{"compound": "Pb4Sn4Se2Te3S3", "space_group": "Pm", "method": "vdW-DF3-opt2", "remark": "doubtful: it includes the strain energy of another functional's geometry", "mixing energy relative to Pb₂Sn₂SeTe₃ and Pb₂Sn₂SeS₃ in the R3m structure [meV/atom]": 41.73}
{"compound": "Pb2Sn2SeTe2S", "space_group": "Pm", "method": "DFT (LDA)", "remark": "doubtful: it includes the strain energy of another functional's geometry", "mixing energy relative to Pb₂Sn₂SeTe₃ and Pb₂Sn₂SeS₃ in the R3m structure [meV/atom]": 26.30}